First-principles data

1. Ti4GeC2Se (space group P-6m2): PET-MAD-S 1.6 (machine-learned potential) C44 138.9 GPa, ν_VRH 0.190, aggregate compressional wave velocity VP 6.997 km/s, vt (polycrystal) 4.330 km/s, Debye temperature from elastic wave velocities 598.5 K
2. PdAl3Bi3 (space group I4mm): r2SCAN ΔEf -0.01 eV atom⁻¹